| Compound | Symmetry | Functional | Heat of formation [eV per atom] |
|---|---|---|---|
| ZnScPdNi | F-43m | r2SCAN-L | -0.5 |
| SrLa3Mg4 | I41/amd | r²SCAN | -0.1 |
| TaW7 | C2/m | HSE | -0.1 |
| BaSr₂CaMg₄Co₄Ga₈ | I4/mmm, no. 139 | GGA-PBEsol | -0.3 |